Calculated properties

Within r²SCAN, Ag replacing Au in LiAuF$_6$ (lithium hexafluoroaurate) in #148 (1 in 4) is found to have a lattice parameter c of 13.62 Å, a mean distance between the dopant and its 6 nearest neighbours of 1.896 Å and a relative change in volume per atom of -0.420 %.
Within HSE06@PBE, an ultrathin sheet of SrPbBr$_2$I$_2$ in #12 (1 layer) is found to have a calculated E$_{gap}$ of 3.57 eV.
A (110)-oriented surface of galena (lead(II) sulfide) in #225 (4.2 Å film) was studied in WC, where its ionization potential equals 4.73 eV. When PbS (Fm-3m) is measured, the ionisation energy is 5 eV (photoemission threshold).
A neutral Ge vacancy in Mg2GeSiO6 in R3 (40-atom cell, from the pure elements) was studied in vdW-DF2 (remark: doubtful: it includes the strain energy of another functional's geometry), where its defect formation energy equals 8.24 eV.
The (001) surface of TiNbCu2 in P2/m (8.8 Å film) was studied in GGA-PBEsol, where its mean density of states in a window of roughly ±0.2 eV centred on E$_F$ equals 1.159 states/eV per atom.
Within GGA-PBE, A15 Nb3Al in Pm-3n is found to have a mean density of states in a window of roughly ±0.4 eV centred on E$_F$ of 1.282 states/eV per atom.
C replacing N (site 4 of 6) in InAlN$_2$ in #8 (1 in 18) was studied in GGA-PBEsol, where its unit-cell edge length a equals 12.24 Å, its b equals 3.323 Å, its lattice parameter c equals 7.889 Å, its mean distance between the dopant and its 4 nearest neighbours equals 2.056 Å and its relative change in volume per atom equals 0.767 %.
An ultrathin sheet of 1T-Nb$_2$CS$_2$ (2 layers) was studied in DFT-LDA, where its cleavage energy equals 0.23 J m-2.